Simulation summary

Crystal; Space group; Method; Result
V3NiRh4; Pmma; r2SCAN; "mean Bader charge (V) 1.10 e; mean Bader charge (Ni) -0.11 e; mean Bader charge (Rh) -0.80 e"
YAgAs2; Pnma; r2SCAN; "mean Bader charge (Y) 1.79 e; mean Bader charge (Ag) 0.01 e; mean Bader charge (As) -0.90 e"
In₇IrTaO₈; F4̄3m, cubic; r2SCAN; "mean Bader charge (In) 1.26 e; mean Bader charge (Ir) -1.33 e; mean Bader charge (Ta) 2.80 e; mean Bader charge (O) -1.28 e"
Zr₇Sn; Fm3̄m, cubic; r2SCAN; "mean Bader charge (Zr) 0.23 e; mean Bader charge (Sn) -1.59 e"